DFT results

1. AgAu6In2(100) (P42/mnm), slab thickness = 13.3 Å: DFT-PBEsol specific surface energy 1.09 J/m²
2. LaYNiCu (Amm2), (010) surface, 11.3 Å film: hybrid DFT (HSE06) (remark: doubtful: it includes the strain energy of another functional's geometry) specific surface energy 1.05 J/m²
3. IrBiP (P21/c), (010) surface, 9.4 Å film: vdW-DF3-opt1 (remark: doubtful: it includes the strain energy of another functional's geometry) specific surface energy 1.25 J/m²
4. MoTa4(0001) (R-3m), slab thickness = 14.1 Å: DFT (r2SCAN) specific surface energy 3.48 J/m²
5. Ba2BiFeO6(110) (Fm-3m), slab thickness = 11.7 Å: DFT-PBEsol (remark: not the ground state) specific surface energy 0.75 J/m²
6. TaRh (Pmma), (001) surface, 14.3 Å film: DFT-PBEsol specific surface energy 2.67 J/m²
7. BaGaPt(100) (P4/nmm), slab thickness = 9.3 Å: DFT (r2SCAN) specific surface energy 0.63 J/m²
8. ordered HgSe0.5Te0.5(100) (P-4m2), slab thickness = 11.2 Å: PET-MAD-S 1.6+D3(BJ) (machine-learned potential) specific surface energy 0.30 J/m²
9. HfIr2Sc(100) (I4/mmm), slab thickness = 4.4 Å: hybrid DFT (HSE06) (remark: doubtful: it includes the strain energy of another functional's geometry) specific surface energy 1.94 J/m²
10. HfNi2Te3(110) (C2/m), slab thickness = 11.2 Å: hybrid DFT (HSE06) (remark: doubtful: it includes the strain energy of another functional's geometry) specific surface energy 0.36 J/m²
11. IrZnGa (P-62m), (10-10) surface, 8.2 Å film: DFT (r2SCAN) specific surface energy 1.46 J/m²
12. CoCu4Pt(10-10) (P-3m1), slab thickness = 9.0 Å: HSE12s (remark: doubtful: it includes the strain energy of another functional's geometry) specific surface energy 1.53 J/m²